We ran DFT (PBEsol) on Ga diffusion along the coincidence interface of Cu(111) with β-Si3N4(0001) (9:1 supercell match, relative rotation 0°, with the strain (-0.3% and -0.3%) applied to Si3N4) (remark: the same calculation in r2SCAN missed its lab check; an idealized interface) and found that its migration energy of the substitutional gallium–copper vacancy complex along [-101] is 1.05 eV, its migration energy of the substitutional gallium–copper vacancy complex along [1-21] is 1.05 eV, its Ga interstitial(cy) migration barrier along [-101] is 2.26 eV and its Ga interstitial(cy) migration barrier along [1-21] is 2.26 eV.